| formula | space group | system | method | remark | result |
|---|---|---|---|---|---|
| CaInGa2 | Cmcm | - | r2SCAN+rVV10 | - | electronic DOS in a window of about ±0.2 eV centered on the Fermi energy 0.364 states/eV per atom |
| SrAg5 | P6/mmm | biaxially strained by -3% in the (11-20) plane | LAK | - | electronic DOS in a window of about ±0.2 eV centered on the Fermi energy 0.406 states/eV per atom |
| β-TiBr3 | P63/mcm | pressurized to 2 GPa | rVV10 | doubtful: the k-mesh, or the interpolation on it, may be too coarse | electronic DOS in a window of about ±0.2 eV centered on the Fermi energy 0.862 states/eV per atom; spin polarization P close to the Fermi level 44.84 %; largest atomic spin magnetic moment 0.122 μB |
| VPdSi2 | P4/mmm | - | rSCAN | - | electronic DOS in a window of about ±0.2 eV centered on the Fermi energy 0.595 states/eV per atom; average electron speed at the Fermi level 4.512 10⁵ m/s |
| La3Sn | Pm-3m | - | AM05 | - | electronic DOS in a window of about ±0.2 eV centered on the Fermi energy 1.302 states/eV per atom |
| TaWSe2Te2 | P3m1 | - | LDA | - | electronic DOS in a window of about ±0.2 eV centered on the Fermi energy 0.512 states/eV per atom |
| LaScGa2 | P4/mmm | +1% uniaxial deformation along [001], cell otherwise fixed | mBEEF | - | electronic DOS in a window of about ±0.2 eV centered on the Fermi energy 0.583 states/eV per atom; average electron speed at the Fermi level 4.020 10⁵ m/s; strain energy 4.427 meV per atom; uniaxial tensile stress (negative in compression) 1.505 GPa |
| Ir2CoCuAl4 | C222 | - | PBEsol | - | electronic DOS in a window of about ±0.2 eV centered on the Fermi energy 0.583 states/eV per atom; spin polarization P close to the Fermi level -49.74 %; G_Hill 87.22 GPa; E_Hill 227.2 GPa; largest atomic spin magnetic moment 0.983 μB; Voigt-Reuss-Hill Poisson ratio ν_VRH 0.303 |
| Nb | Fddd | - | r2SCAN | - | electronic DOS in a window of about ±0.2 eV centered on the Fermi energy 1.086 states/eV per atom; average electron speed at the Fermi level 5.555 10⁵ m/s; energy relative to bcc 142.5 meV per atom |
| InAl3N3Sb | Pm | - | PBEsol | - | electronic DOS in a window of about ±0.2 eV centered on the Fermi energy 0.165 states/eV per atom |
| Sc2AuIn | P4/mmm | pressurized to 1 GPa | PBEsol | - | electronic DOS in a window of about ±0.2 eV centered on the Fermi energy 0.797 states/eV per atom |
| MgHfAgZn | F-43m | - | LDA | - | electronic DOS in a window of about ±0.2 eV centered on the Fermi energy 0.393 states/eV per atom; average electron speed at the Fermi level 6.415 10⁵ m/s; G_Hill 46.94 GPa; E_Hill 123.6 GPa; elastic stiffness constant C11 145.1 GPa; elastic stiffness constant C12 96.25 GPa |
| NbNi2 | Immm | - | WC | - | electronic DOS in a window of about ±0.2 eV centered on the Fermi energy 0.736 states/eV per atom; average electron speed at the Fermi level 3.795 10⁵ m/s |
| Sn3S2Se2Te2 | P3m1 | - | rev-vdW-DF2 | - | electronic DOS in a window of about ±0.2 eV centered on the Fermi energy 0.317 states/eV per atom |
| MgTiCu4 | F-43m | - | vdW-DF-C09 | - | electronic DOS in a window of about ±0.2 eV centered on the Fermi energy 0.559 states/eV per atom |
| InGeSb | R-3m | - | r2SCAN+SOC | - | electronic DOS in a window of about ±0.2 eV centered on the Fermi energy 0.136 states/eV per atom |
| YSc2Al6 | P6/mmm | - | r2SCAN+SOC | - | electronic DOS in a window of about ±0.2 eV centered on the Fermi energy 0.371 states/eV per atom |
| Zr3TaNi2 | Fmm2 | - | PBEsol | - | electronic DOS in a window of about ±0.2 eV centered on the Fermi energy 0.912 states/eV per atom; G_Hill 37.97 GPa; E_Hill 105.2 GPa; orientationally averaged unscreened plasma frequency 3.397 eV; mean ρ0 × λ over crystal directions 13.79 10⁻¹⁶ Ω m²; Voigt-Reuss-Hill Poisson ratio ν_VRH 0.385 |
| ordered Ga1.5Al0.5NP | P3m1 | same cell size and shape as Ga3AlN2As2 | r2SCAN+rVV10 | - | electronic DOS in a window of about ±0.2 eV centered on the Fermi energy 0.061 states/eV per atom |
| NbC | Cmcm | same cell size and shape as NbB | r2SCAN | - | electronic DOS in a window of about ±0.2 eV centered on the Fermi energy 0.538 states/eV per atom; average electron speed at the Fermi level 5.888 10⁵ m/s |
| Hf2TaSi6 | C222 | - | HISS | - | electronic DOS in a window of about ±0.2 eV centered on the Fermi energy 0.204 states/eV per atom |
| MoAl | P4/nmm | - | r2SCAN-L | - | electronic DOS in a window of about ±0.2 eV centered on the Fermi energy 0.495 states/eV per atom; average electron speed at the Fermi level 4.498 10⁵ m/s |
| Sc2RhNi | P4/mmm | - | PBEsol | - | electronic DOS in a window of about ±0.2 eV centered on the Fermi energy 0.502 states/eV per atom; average electron speed at the Fermi level 4.962 10⁵ m/s |
| Pb3SiGe4 | R3m | - | vdW-DF-cx | - | electronic DOS in a window of about ±0.2 eV centered on the Fermi energy 0.303 states/eV per atom |